Simulation summary

LaAuS2 in Pc, As_{S} defect (next to 2 Au), 1 in 16; DFT (PBEsol) (remark: doubtful: the result may have an error that comes from the set-up or the analysis); largest spin moment on one atom 0.182 μB
TaMo2ReSe8 in Pmm2; rVV10 (remark: doubtful: the cells may be in different spin or electronic states, so their differences needn't come from the stated change); bulk modulus 49 GPa
(101) Mn3B2 surface in P4/mbm, 6.4 Å film; r2SCAN meta-GGA; magnetic moment 1.25 μB per atom
(110) Sc3CoIn2 surface in P4/mmm, 6.7 Å film; vdW-DF2; work function 3.58 eV
(010) RhSnTe surface in P2_1/c, 9.9 Å film; HSE06 hybrid DFT; calculated band gap 0.00 eV
Y3MnAl3Ge2 in P-62m; DFT (PBEsol) (remark: not the ground state); lowest optical phonon at the zone centre (negative if imaginary) 127.0 cm⁻¹
Sr2LaNbN4 in Pmn21, neutral Sr interstitial, 32-atom cell; DFT (PBEsol); calculated widest gap near the Fermi level 1.577 eV; calculated gap between filled and empty levels 0.000 eV
ScCoH3 in Cmcm, V_{Sc}⁰ defect, 40-atom cell; PBEsol+DMFT; largest lasting moment of a d shell in the paramagnet 0.218 μB; largest instantaneous moment of a d shell 1.380 μB
CaRh2GaGe in P4/nmm, (100) surface, 8.3 Å film; r2SCAN-L; density of states within about 0.2 eV of the Fermi level 0.455 states/eV per atom
Sc2BiSbTe6 in P1, As_{Te} defect (site 4 of 6), 1 in 18; TM (remark: doubtful: the moment doesn't fit the electron count, so bands are partly filled on this k-mesh); net spin moment of the cell 0.778 μB; largest spin moment on one atom 0.225 μB
BiSbSe3 in Pmn2_1; HSEsol; calculated band gap 1.18 eV
(100) Sc2NiIn2Sn4 surface in Cmmm, 6.3 Å film; HSE06 hybrid DFT; density of states within about 0.2 eV of the Fermi level 0.507 states/eV per atom
Ba2YS3, (010)-oriented slab, about 13 Å thick (on the ordered crystal's own axes), with Te for the outermost S; rev-vdW-DF2; work function 3.49 eV
Sc2IrCo in Fm-3m, V_{Sc}⁰ defect, 32-atom cell; HSE06 hybrid DFT (remark: doubtful); net spin moment of the cell 4.835 μB
Cs2KMoBr3Cl3 in Fmm2; DD-r2SCANH; calculated band gap 5.35 eV
YTl2InBr6 in R3, Hg_{In} defect, 1 in 4; r2SCAN meta-GGA; lattice constant a 8.124 Å; lattice constant c 19.86 Å; mean distance from the doped site to its 6 nearest neighbours 3.132 Å; change in volume per atom -1.865 %